Calculated properties

trigonal Y3Sb2S (space group P-3m1) by optB88-vdW → density of states within about 0.2 eV of the Fermi level 0.297 states/eV per atom